amorphous SiO₂ with 4.1×10¹⁴ OH/cm², reaction O-H* + RuO4 → O-RuO3(OH)* at a full inhibitor layer of butanoic acid (bound by nPrCOOH + OH* → C4H7O2* + H2O; 3.4 per nm²), in-plane cell area 1.45 nm², pressure of the gas 10 Pa
functional: transition-state theory on r2SCAN+rVV10
remark: not checked against measurements; an unconfirmed saddle; one patch of a glass that a learned potential made; the slab has a lower form; with estimated vibrations
log10 of the prefactor of the reaction from the adsorbed state in s⁻¹ (250 °C): 11.2
log10 of the rate constant of the reaction from the adsorbed state in s⁻¹ (250 °C): -6.6

bare W(110), reaction [C3H9O3Si]* + Hf(NMe2)4 → NMe2* + [C3H9O3Si]Hf(NMe2)3* (Hf(NMe2)4 = tetrakis(dimethylamido)hafnium) at a full inhibitor layer of trimethoxy(phenyl)silane (bound by SiPh(OMe)3 → SiC9H13O3* + ½ H2; 1.3 per nm²), 1.48 nm² cell, gas at 10 Pa
functional: transition-state theory on r2SCAN+rVV10
remark: not checked against measurements; from a constrained structure, not a true saddle; with estimated vibrations
log10 of the prefactor of the reaction from the adsorbed state in s⁻¹ (250 °C): 8.5
log10 of the rate constant of the reaction from the adsorbed state in s⁻¹ (250 °C): -1.3

pristine Ru(0001), reaction Ru(dmbd)(CO)3 → C9H9O3Ru* + H* (by C-H scission; Ru(dmbd)(CO)3 = tricarbonyl(2,3-dimethylbutadiene)ruthenium) at a full inhibitor layer of ethanol (bound by EtOH → C2H5O* + ½ H2; 5.7 per nm²), in-plane cell area 1.57 nm², pressure of the gas 10 Pa
functional: transition-state theory on r2SCAN+rVV10
remark: not checked against measurements; an unconfirmed saddle; the inhibitors move aside, over an unknown barrier; with estimated vibrations
log10 of the prefactor of the reaction from the adsorbed state in s⁻¹ (250 °C): 11.7
log10 of the rate constant of the reaction from the adsorbed state in s⁻¹ (250 °C): -5.8